Computed values

monolayer Bi$_{2}$Te$_{3}$/TaC(100) interface by r2SCAN+rVV10 => work of separation without relaxation 0.661 J m⁻², interface distance d 3.044 angstrom, contact work function 3.643 eV, vacuum level shift on adding the 2D layer 0.514 eV
cubic CoSi(110) contact to cubic ZnS(110) by r2SCAN+rVV10 with HSE06 band edges (remark: this method failed a lab check: a barrier's change between two metals on one substrate) => E$_{c}$ − E$_{F}$ at the interface 1.28 eV, E$_{F}$ − E$_{v}$ at the interface 2.12 eV
Zn$_{0.8125}$Mg$_{0.1875}$Se$_{0.1875}$Te$_{0.8125}$/GaSb heterojunction on GaSb(110) by HSE06 + SOC (remark: this method failed a lab check: barrier for electrons) => CBO (GaSb relative to Zn$_{0.8125}$Mg$_{0.1875}$Se$_{0.1875}$Te$_{0.8125}$) -0.288 eV
I4mm BaSrTi2O6(110) [perovskite (100)] on I-42m Ag2ZnSnS4(001) by r2SCAN+rVV10 with HSE06 band edges => VBO (BaSrTi$_{2}$O$_{6}$ relative to Ag$_{2}$ZnSnS$_{4}$) -1.61 eV, CBO (BaSrTi$_{2}$O$_{6}$ relative to Ag$_{2}$ZnSnS$_{4}$) 0.37 eV
NiSi$_{2}$ deposited on AlGaAs$_{2}$(110) by r2SCAN meta-GGA => interface energy 0.91 J m⁻²
Zr(0001) deposited on BaO-terminated BaSnO$_{3}$(001) by r2SCAN+rVV10 with HSE06 band edges => E$_{c}$ − E$_{F}$ at the interface -1.34 eV
Fm-3m Au(110) on I4122 CdAs2(110) by r2SCAN+rVV10 with HSE06 band edges (remark: this method failed a lab check: a barrier's change between two metals on one substrate) => E$_{c}$ − E$_{F}$ at the interface 0.29 eV, E$_{F}$ − E$_{v}$ at the interface 0.62 eV
rhombohedral Ga$_{2}$O$_{3}$(0001) on fcc Al(111) by r2SCAN+rVV10 (remark: this method missed its lab check) => out-of-plane static dielectric constant of the film 17.8